We ran r²SCAN+rVV10 on the band of the wag of CH2 bonded to two C (mixed with the C-C stretch of CH2 bonded to two C; C-C stretch of CH bonded to two C and Ir; the lower in wavenumber of 2 such; one mode per cell) at the reacting site after the step O-H* + Ir(MeCp)(chd) → O-Ir(chd)* + MeCpH (chd = 1,3-cyclohexadiene) on (101) surface of α-cristobalite SiO2 with 4.9 Q³ silanols/nm² (supercell cross-section 1.6 nm²) (remark: not checked against measurements; the product may have lower forms) and found that its infrared intensity per cell for polarization perpendicular to the surface is 0.7 km/mol.